Calculated properties

Q: What does hybrid DFT (HSE06) give for the Zr vacancy (V_Zr) in zirconium nitride bromide [R-3m]?
A: The transition level above valence band (-3/-4) is 1.54 eV and the transition level below conduction band (-3/-4) is 0.83 eV.

Q: What does DFT (r2SCAN) give for the (100) surface plane of SnGa3Rh2Ca2 [Cm] (top layer Ca, then Sn and, on the other side, top layer Ca, then 2 Ga)?
A: The mean surface energy is 0.81 J/m² and the mean tensile surface stress averaged over directions is 0.5 N/m.

Q: What does DFT (r2SCAN) give for Cu as a dilute alloying solute in cobalt monoboride [Pnma] (remark: it replaces Co)?
A: The heat of solution at saturation is 0.60 eV and the change of volume is 1.9 Å³ per solute atom.

Task: estimate the r2SCAN with HSE06 band edges result for a substitutional F impurity at the O site (F_O) in polonium dioxide [Fm-3m].
Answer: transition level below conduction band (+1/0) 0.00 eV

Task: estimate the CCSD(T) embedded in RPA+ result for N migration by the vacancy mechanism in TiO2 (anatase, on O's site, paired with a vacancy of O, charge +1) (remark: The lowest form's or the saddle's largest moves, in the smaller cell and then in HSE06, add up to over 0.8 Å, so HSE06's value is less sure; this method missed its lab check).
Answer: migration barrier (along [0 1 0]) 1.64 eV

Q: What does r2SCAN+rVV10 with HSE06 band edges give for the La vacancy (V_La) in Bi4Cu3La3 [I-43d]?
A: The unpaired electrons (charge 0) is 1, the unpaired electrons (charge -1) is 0.00, the unpaired electrons (charge -2) is 1 and the unpaired electrons (charge -3) is 0.00.

Q: What does DFT (r2SCAN) give for a disordered solid solution of AgAl0.875Ga0.125Se2 [I-42d]?
A: The mean nearest neighbour distances (Al–Se) is 2.40 Å and the mean nearest neighbour distances (Ga–Se) is 2.42 Å.

Q: What does hybrid DFT (HSE06) give for a substitutional Se impurity at the As site (Se_As) in MgCa2As2 [Cmc2_1] (4a site at (0, 0.18, 0.75))?
A: The transition level above valence band (+1/0) is 1.87 eV and the transition level below conduction band (+1/0) is 0.02 eV.